thallous hexafluorophosphate (No. 166) was studied in LDA, where its formation energy equals -2.7 eV per atom.
InPd2Au (No. 139) was studied in PET-OMAD-S (machine-learned potential), where its formation energy equals -0.4 eV per atom.
Mo6Ta2Nb (No. 162) was studied in r²SCAN, where its formation energy equals -0.1 eV per atom.
ZrHf3Cl8 (No. 160) was studied in BEEF-vdW, where its formation energy equals -1.6 eV per atom.
Within r²SCAN, NbVAs2P2 (No. 8) is found to have a formation energy of -0.6 eV per atom.
Within HSE, VNb3Si2C2 (No. 156) (remark: doubtful: it includes the strain energy of another functional's geometry) is found to have a formation energy of -0.7 eV per atom.
Al3Mo3NbTa2Ti3 (No. 35) was studied in GGA-PBEsol, where its formation energy equals -0.3 eV per atom.
Within GGA-PBEsol, IrSi2 (No. 140) is found to have a formation energy of -0.4 eV per atom.
Within GGA-PBEsol, W3Nb2Ta (No. 123) is found to have a formation energy of -0.1 eV per atom.
Within LDA, Cd3HgSeTe3 (No. 160) (remark: doubtful: it includes the strain energy of another functional's geometry) is found to have a formation energy of -0.3 eV per atom.
Within HSE, WMoO6 (No. 35) is found to have a formation energy of -2.0 eV per atom.
Zn5MgTe6 (No. 156) was studied in PET-OMAD-S (machine-learned potential), where its formation energy equals -0.5 eV per atom.
PdCsRbC2 (No. 156) was studied in GGA-PBEsol, where its formation energy equals 0.1 eV per atom.
La3As2Te (No. 71) was studied in vdW-DF3-opt1, where its formation energy equals -1.6 eV per atom.
Within r²SCAN+D3(BJ)-ATM, Sr3BaO4 (No. 221) is found to have a formation energy of -2.9 eV per atom.
NiIrTa (No. 194) was studied in HSE, where its formation energy equals -0.6 eV per atom.
Zn2MgSb2 (No. 164) was studied in GGA-PBEsol, where its formation energy equals -0.1 eV per atom.
AgNiP (I4/mmm) was studied in HSE (remark: doubtful: it includes the strain energy of another functional's geometry), where its formation energy equals -0.2 eV per atom.
Within r²SCAN, Sn3GeTe4 (Pm-3m) is found to have a formation energy of -0.2 eV per atom.
Within GGA-PBEsol, HgCdBe2Se4 (No. 82) is found to have a formation energy of -0.6 eV per atom.
Zn2Pt3W (No. 123) was studied in AM05, where its formation energy equals -0.5 eV per atom.
Ag10ZrHf (No. 139) was studied in PET-OMAD-S (machine-learned potential), where its formation energy equals 0.0 eV per atom.
Within GGA-PBEsol, Al2Ga2TiO8 (C2/m) is found to have a formation energy of -2.6 eV per atom.
BiLuO4 (No. 13) was studied in r²SCAN, where its formation energy equals -2.2 eV per atom.
Within r²SCAN, LaCsS2 (No. 160) is found to have a formation energy of -2.2 eV per atom.
Within r²SCAN, CuAu3Mn2 (No. 123) is found to have a formation energy of -0.2 eV per atom.
Within GGA-PBEsol, La2Ag6AlGa3 (P-6m2) is found to have a formation energy of -0.3 eV per atom.
MgY5 (No. 187) was studied in PET-OMAD-S (machine-learned potential), where its formation energy equals 0.0 eV per atom.
WFe5 (P-62m) was studied in SevenNet-0 (machine-learned potential), where its formation energy equals 0.0 eV per atom.
Within PET-MAD-S 1.6 (machine-learned potential), Al4Ga2N3As3 (No. 8) is found to have a formation energy of -0.6 eV per atom.
Within r²SCAN, Al2PtRhTi2 (No. 187) is found to have a formation energy of -0.9 eV per atom.
VTiC (No. 8) was studied in r²SCAN, where its formation energy equals -0.6 eV per atom.